Calculated properties

Calculations on a surface Zr atom (bonded to 6 O, and to Cl of the adsorbate; 1.3 Å below the adsorbate-free surface's top heavy atom) beside reacted HCl (split into Cl (on Zr) and H (on O)) on bare monoclinic-phase ZrO$_{2}$ ($\bar{1}$11) substrate (coverage 0.75 per nm²) with r²SCAN ΔSCF on r²SCAN+rVV10 geometries (remark: its lab check passed, but had no case like this; its calibration, in a metal, may not carry over; other products may be lower; less sure for a transition metal in a compound) yield a BE(Zr 3d5/2) relative to E$_{vac}$ of the surface prior to adsorption (single-line experimental calibration) of 186.80 eV.
Calculations on a Zr atom (in C4H14N3Zr; bonded to 3 N, and to 2 N of the surface) of the adsorbed product of the step N-Zr(NMe2)3* + NH3 → N-Zr(NH2)(NMe2)2* + HNMe2 (earlier: Zr(NMe2)4 binds at N-H and loses NMe2 as HNMe2) on β-Si3N4(0001) with 6.0 NH2 and 6.0 NH per nm² (coverage 0.67 per nm²) with PBEsol ΔSCF on r²SCAN+rVV10 geometries (remark: its lab check passed, but had no case like this; its calibration, in a metal, may not carry over; the product may have lower forms; less sure for a transition metal in a compound) yield a BE(Zr 3d5/2) relative to E$_{vac}$ of the surface prior to adsorption (single-line experimental calibration) of 183.85 eV.
With PBEsol ΔSCF on r²SCAN+rVV10 geometries, we obtain for a Zr atom (in C6H17N2OZr; bonded to 2 N and O, and to 2 O of the surface) of the adsorbed product of the step O-Zr(NEtMe)3* + H2O → O-Zr(NEtMe)2(OH)* + HNEtMe (earlier: Zr(NEtMe)4 binds at O-H and loses NEtMe as HNEtMe) on silanol-terminated SiO$_{2}$ (α-cristobalite, (101) face) with 4.9 single ≡Si–OH sites per nm² (coverage 0.61 per nm²) (remark: its lab check passed, but had no case like this; its calibration, in a metal, may not carry over; the product may have lower forms; less sure for a transition metal in a compound) a BE(Zr 3d5/2) relative to E$_{vac}$ of the surface prior to adsorption (single-line experimental calibration) of 186.00 eV.
Calculations on a Zr atom (bonded to 4 N, and to 3 Rh of the surface) of intact adsorbed Zr(NMe2)4 on pristine Rh(111) (coverage 1.01 per nm²) with RPBE ΔSCF on r²SCAN+rVV10 geometries (remark: its lab check passed, but had no case like this; its calibration, in a metal, may not carry over; less sure for a transition metal in a compound) yield a Zr 3d5/2 core-electron binding energy (CEBE) from E$_{F}$ on a scale anchored to one measured line of 179.88 eV.
Calculations on a Zr atom (bonded to 4 Cl, and to 2 N of the surface) of intact adsorbed ZrCl4 on Si(100)-(2×1) with every dimer capped by one NH$_{2}$ and one H, the NH$_{2}$ groups aligned on one side of the row (coverage 0.85 per nm²) with PBEsol ΔSCF on r²SCAN+rVV10 geometries (remark: its lab check passed, but had no case like this; its calibration, in a metal, may not carry over; less sure, as electrons probably drifted into a level that the hole pulls down; less sure for a transition metal in a compound) yield a BE(Zr 3d5/2) relative to E$_{vac}$ of the surface prior to adsorption (single-line experimental calibration) of 185.84 eV.
With PBEsol ΔSCF on r²SCAN+rVV10 geometries, we obtain for a Zr atom (bonded to 3 N and C, and to 3 O of the surface) of intact adsorbed ZrCp(NMe2)3 on bare α-Al2O3(0001) (coverage 0.73 per nm²) (remark: its lab check passed, but had no case like this; partly dissociated, with a bond stretched by over 18%; its calibration, in a metal, may not carry over; at best metastable, as a reacted form is lower; less sure for a transition metal in a compound) a BE(Zr 3d5/2) relative to E$_{vac}$ of the surface prior to adsorption (single-line experimental calibration) of 186.43 eV.
With RPBE ΔSCF on r²SCAN+rVV10 geometries, we obtain for a Zr atom (bonded to 4 N, and to 3 Co of the surface) of intact adsorbed Zr(NMe2)4 on bare CoSi2(111), ending in a Si-Co-Si trilayer (coverage 0.91 per nm²) (remark: its lab check passed, but had no case like this; its calibration, in a metal, may not carry over; less sure for a transition metal in a compound) a Zr 3d5/2 core-electron binding energy (CEBE) from E$_{F}$ on a scale anchored to one measured line of 180.37 eV.
With r²SCAN ΔSCF on r²SCAN+rVV10 geometries, we obtain for a Zr atom (bonded to 3 N and 5 C) of intact adsorbed ZrCp(NMe2)3 on surface-hydroxylated m-HfO$_{2}$($\bar{1}$11) (2.3 OH_t and 2.3 OH_br per nm²) (coverage 0.76 per nm²) (remark: its lab check passed, but had no case like this; its calibration, in a metal, may not carry over; less sure for a transition metal in a compound) a BE(Zr 3d5/2) relative to E$_{vac}$ of the surface prior to adsorption (single-line experimental calibration) of 186.18 eV.